Simulation summary

1. TiPdBi (space group I4/mmm): r²SCAN colour CIELAB (L*) 75, colour CIELAB (a*) 0.00, colour CIELAB (b*) 2, colour CIELAB (C*) 2
2. LaNiCuZn₂ (space group Imm2): r²SCAN colour CIELAB (L*) 84, colour CIELAB (a*) 2, colour CIELAB (b*) 3, colour CIELAB (C*) 3
3. YRh2Ga5 (space group Immm): r²SCAN colour CIELAB (L*) 78, colour CIELAB (a*) 0.00, colour CIELAB (b*) 0.00, colour CIELAB (C*) 0.00
4. GaSn₂ (space group C2/m): r²SCAN colour CIELAB (L*) 93, colour CIELAB (a*) -1, colour CIELAB (b*) -1, colour CIELAB (C*) 1
5. YPt₂Sn (space group Cmcm): r²SCAN colour CIELAB (L*) 74, colour CIELAB (a*) 1, colour CIELAB (b*) 0.00, colour CIELAB (C*) 1
6. Mn₃P (space group I-4): r²SCAN colour CIELAB (L*) 77, colour CIELAB (a*) 1, colour CIELAB (b*) 4, colour CIELAB (C*) 4
7. Ac₄Bi₂N₂S (space group C2/m): r2SCAN+rVV10 colour CIELAB (L*) 64, colour CIELAB (a*) -1, colour CIELAB (b*) -4, colour CIELAB (C*) 4
8. Ba₂Zn₃Sb₂O₂ (space group I4/mmm): r²SCAN colour CIELAB (L*) 66, colour CIELAB (a*) 0.00, colour CIELAB (b*) -6, colour CIELAB (C*) 6
9. Ta5Ga3 (space group I4/mcm): r²SCAN colour CIELAB (L*) 76, colour CIELAB (a*) 2, colour CIELAB (b*) -1, colour CIELAB (C*) 3
10. YPd4GaAl2 (space group R-3m): r²SCAN colour CIELAB (L*) 84, colour CIELAB (a*) 1, colour CIELAB (b*) 22, colour CIELAB (C*) 22
11. MgNi₂Sn (space group P6₃/mmc): r²SCAN colour CIELAB (L*) 67, colour CIELAB (a*) 0.00, colour CIELAB (b*) -6, colour CIELAB (C*) 6
12. Ga₂Al (space group C2/m): r²SCAN colour CIELAB (L*) 94, colour CIELAB (a*) 0.00, colour CIELAB (b*) -3, colour CIELAB (C*) 3
13. Zr₆Zn₂₃B (space group Fm-3m): r²SCAN colour CIELAB (L*) 79, colour CIELAB (a*) 1, colour CIELAB (b*) 5, colour CIELAB (C*) 5
14. La8GeSe3S4 (space group R-3m): r2SCAN+rVV10 colour CIELAB (L*) 56, colour CIELAB (a*) 5, colour CIELAB (b*) 4, colour CIELAB (C*) 6
15. Sc₃RhIn₃Si₂ (space group P-62m): r²SCAN colour CIELAB (L*) 75, colour CIELAB (a*) 2, colour CIELAB (b*) -5, colour CIELAB (C*) 5
16. Au5Sn7 (space group C2/m): r²SCAN colour CIELAB (L*) 91, colour CIELAB (a*) 0.00, colour CIELAB (b*) 1, colour CIELAB (C*) 1
17. Pd4Al3 (space group R-3): r²SCAN colour CIELAB (L*) 81, colour CIELAB (a*) 2, colour CIELAB (b*) 21, colour CIELAB (C*) 21
18. Y2Rh2In (space group C2/c): r²SCAN colour CIELAB (L*) 76, colour CIELAB (a*) 1, colour CIELAB (b*) -1, colour CIELAB (C*) 1
19. Sr₃Ag₇Al₂ (space group R-3m): r²SCAN colour CIELAB (L*) 89, colour CIELAB (a*) 1, colour CIELAB (b*) 4, colour CIELAB (C*) 5
20. Y₃Mg₃IrPt₂ (space group P-62m): r²SCAN colour CIELAB (L*) 79, colour CIELAB (a*) 4, colour CIELAB (b*) 9, colour CIELAB (C*) 10
21. PdPtSi (space group P-62m): r²SCAN colour CIELAB (L*) 78, colour CIELAB (a*) 7, colour CIELAB (b*) 3, colour CIELAB (C*) 8
22. Ni₃Be₂Si₂ (space group R3m): r²SCAN colour CIELAB (L*) 77, colour CIELAB (a*) 5, colour CIELAB (b*) 17, colour CIELAB (C*) 18
23. ScPd₁₅Zn₄ (space group P4/mmm): r²SCAN colour CIELAB (L*) 81, colour CIELAB (a*) 0.00, colour CIELAB (b*) 1, colour CIELAB (C*) 1
24. Ca3Ni4Cu2 (space group C2/m): r²SCAN colour CIELAB (L*) 79, colour CIELAB (a*) 1, colour CIELAB (b*) 3, colour CIELAB (C*) 3